Computed values

the gas-phase dissociative ionization e⁻ + InMe(tBu) → In(tBu)⁺ + CH3 + 2 e⁻ was studied in ωB97M-V//ωB97X-D3(BJ) (remark: not checked against measurements), where its thermodynamic energy threshold E<sub>thr</sub> at 0 K equals 7.62 eV. Within G₀W₀@r2SCAN + r2SCAN relaxation energies, cobalt at an interstitial site (Co<sub>i</sub>) in orthorhombic tantalum(V) nitride (remark: a lower state may be missing; less sure for a partly filled d or f shell; a charge may not be stable; not converged with the cell's size; not checked against measurements) is found to have a charge-state transition level (4+/3+) referenced to the VBM of -0.11 eV and a charge-state transition level (3+/2+) referenced to the VBM of 0.41 eV. The reaction H2S(g) → S(surface) + H2(g) on bare Cu(110) following sulfur adsorption, 1.4 × 10¹⁴ cm⁻² S added (0.72 nm² cell) was studied in RPBE//r2SCAN+rVV10 (remark: r2SCAN+rVV10 missed its lab check), where its mean reaction energy between zero coverage and this coverage equals -1.20 eV. An O atom (neighbours Ga at 1.87 Å (which has 4 O), Ga at 1.87 Å (3 O), Ga at 2.13 Å (5 O), In at 2.56 Å (6 O); 2.9 Å from the defect) at an O vacancy (charge +1; the missing O was bonded to 3 Ga and 1 Zn; nearest metals Ga at 1.7 Å, Ga at 2.0 Å, Ga at 2.4 Å, Zn at 2.6 Å and Ga at 3.6 Å) in a-In–Ga–Zn–O with cation ratio In:Ga:Zn = 1:4:1 was studied in HSE06 on r2SCAN geometries (remark: a learned potential made the glass; this form is never the stable one in HSE06), where its s-channel spin population in the atom's projector augmented-wave sphere equals 0.004 electrons and its on-site p spin magnetisation within the PAW radius equals 0.051 electrons.